First-principles data

[MACE-MPA-0 (machine-learned potential)] AlNi₄U in F4̄3m: atomic volume = 13.7 Å3/atom
[r²SCAN] Cd₅V₄O₁₂ in C2/c: calculated density = 6.111 g/cc, nearest-neighbor distance averaged over all atoms = 2.012 angstrom, lattice constant a = 8.977 angstrom, unit cell dimension b = 8.913 angstrom, unit-cell edge length c = 13.61 angstrom, lattice parameter β (conventional cell) = 107.0 deg
[BEEF-vdW] CrCu3 in Pm-3m (remark: not the ground state): magnetization M = 1.09 μ_B/atom
[r²SCAN+SOC] Co₂Ag₂In₃Sb₃ in P3m1, at 8 GPa: computed Eg = 0.00 eV
[HSE] In₆Mg₂SrBa in C222: computed Eg = 0.00 eV
[r²SCAN] RhAuGeS₄ in Imma, (100) plane strained biaxially by -1.5%: atomic volume = 18.2 Å3/atom
[TM] Al₃In₃P₅Sb in P3m1, +3% (101̄0) biaxial strain, out-of-plane dimension fixed: density of states N(E) averaged over approximately EF ± 0.4 eV = 0.096 states/eV per atom
[PBEsol+DMFT] Ni₃W in P4/mmm: largest lasting magnetic moment of any d shell in the paramagnetic regime = 0.311 μB, largest instantaneous d-electron local moment = 1.040 μB, m*/m_band = 1.694